| formula | symmetry | case | functional | remark | result |
|---|---|---|---|---|---|
| CoSi$_{2}$ | Fm-3m | CaF2-type, (110) biaxial tension, equal in-plane strains, zero out-of-plane normal stress | PBEsol | - | mean in-plane true stress σ$_{∥}$ (biaxial ε = 0.8%) 2.40 GPa; mean in-plane true stress σ$_{∥}$ (biaxial ε = 2%) 5.34 GPa; mean in-plane true stress σ$_{∥}$ (biaxial ε = 4%) 8.72 GPa |
| CH$_{3}$NC(CH$_{3}$)NCH$_{2}$* on Ru(0001) | - | - | optB88-vdW//rev-vdW-DF2 | the same calculation in rev-vdW-DF2 missed its lab check | ΔE$_{ads}$ (negative for stable adsorption) -3.33 eV; formation energy referenced to gas-phase CH$_{4}$, NH$_{3}$ and H$_{2}$ 2.69 eV |
| body-centered cubic Ta | - | carbon interstitial, in the lowest-lying minimum on its diffusion path | PBEsol | this method missed its lab check | relaxation volume ΔV$_{rel}$ 8.0 Å3 |
| reaction Mo((CH3)3CN)2(N(CH3)2)2* → Mo(CH3C(CH2)(CH3)N)((CH3)3CN)(N(CH3)2)2* + H* on Si-terminated Mo3Si(110) | - | - | rev-vdW-DF2 | - | stretched C-H bond length in the TS geometry (bond breaking) 1.46 Å; ν‡ (magnitude of the imaginary frequency, fixed slab) 1446 1/cm; net Bader charge on the adsorbate in the activated complex -1.64 e; ZPE difference between transition state and initial state -0.20 eV |
| H$_{2}$O adsorption on chlorinated monoclinic HfO$_{2}$(-111) bearing 2.3 μ1-Cl and 6.9 μ2-Cl per nm² | - | adsorbed as the whole molecule, 0.76 per square nanometre | HSE06-D3//r²SCAN+rVV10 | not checked against measurements | binding energy to the surface (negative if bound) -0.33 eV |
| amorphous InGaZnO4 | - | In atom (bonded to 5 O; 3.82 Å from the defect) at interstitial H (charge -1; as H on metal; nearest metals Zn at 1.6 Å, Zn at 1.8 Å, In at 2.7 Å, In at 2.7 Å and Zn at 3.2 Å) | LAK on r²SCAN geometries | such values missed their lab check, which had only other elements; a learned potential made the glass; usually not the lowest form at this charge; includes a lasting rearrangement of the glass | ¹¹⁵In nuclear quadrupole coupling constant (C_Q) 255 MHz |
| TiN(111) terminated by a full O overlayer where the next N plane would sit, with one H per three O | - | inhibitor layer of bis(dimethylamino)dimethylsilane (bound by SiMe2(NMe2)2 + H* → SiC4H12N* + C2H7N), 1.62 nm² surface unit cell, packing density 0.6 molecules/nm² | r²SCAN+rVV10 | sensitive to the site; some protons have moved; this layer may not form | fractional surface coverage by the molecules' van der Waals spheres 0.27; maximum gap diameter, d$_{max}$ 8.2 Å; average height of each molecule's highest atom above the surface 3.9 Å |
| 4H-SiC | - | titanium interstitial, 4H polytype, charge +1, spin 3/2, about C3v symmetry, nucleus: Si with 4 C at 1.79 to 1.98 Å and 1 Ti at 2.22 Å, 2.22 Å from the atom with the most spin, mean of 3 alike | HSE06 | - | atomic spin population (Voronoi partitioning) 0.082 electrons; s-projected spin magnetization within the atom's PAW sphere 0.001 electrons; p-projected spin magnetization within the atom's PAW sphere 0.015 electrons; atomic d spin population ρ$_{d}$ (PAW sphere) 0.025 electrons |